According to HSE, ZnScGaO4 (No. 160) has a calculated band gap of 4.21 eV. At the HSEsol level, InSn2Cl5 (No. 14) shows a calculated band gap of 3.28 eV. At the GGA-PBE level, Li5AgBi2 (I-42d) shows a calculated band gap of 0.00 eV. According to r2SCAN+D4, P4OS4 (P21) has a calculated band gap of 2.56 eV. According to r²SCAN, Mn2RuPt (I4/mmm) has a calculated band gap of 0.00 eV. According to HSE, spinel mercury chromite has a calculated band gap of 2.40 eV. At the r2SCAN+rVV10 level, KRaCl3 (No. 63) shows a calculated band gap of 5.39 eV. According to HSE, Ra4SrUO8 (No. 5) has a calculated band gap of 3.50 eV. At the HSE level, Cs4Sn3Br12 (No. 166) shows a calculated band gap of 0.96 eV. According to r²SCAN, K2MnIO6 (No. 139) has a calculated band gap of 0.15 eV. According to r²SCAN, FeCoNiGe (No. 216) has a calculated band gap of 0.00 eV. According to HSE, Cs2GeBr6 (No. 225) has a calculated band gap of 2.17 eV. According to HSE, LiGeBO4 (No. 82) has a calculated band gap of 6.79 eV. At the r²SCAN level, CePt3 (No. 221) shows a calculated band gap of 0.00 eV. According to HSE, WBO4 (No. 141) has a calculated band gap of 1.89 eV. At the DD-r2SCANH with spin-orbit coupling level, Ba2HfO4 (No. 139) shows a calculated band gap of 5.80 eV.